## gaseous SbOBr3, name: tribromooxoantimony
binary-encounter-Bethe (BEB) theory on Hartree-Fock orbitals with an ωB97M-V threshold results
remark: not checked against measurements
electron-impact ionization rate coefficient (Maxwellian electrons, kT = 2 eV): 4.2e-16 m³/s
electron-impact ionization rate coefficient (Maxwellian electrons, kT = 3 eV): 3.6e-15 m³/s
electron-impact ionization rate coefficient (Maxwellian electrons, kT = 5 eV): 2.4e-14 m³/s
electron-impact ionization rate coefficient (Maxwellian electrons, kT = 10 eV): 1.2e-13 m³/s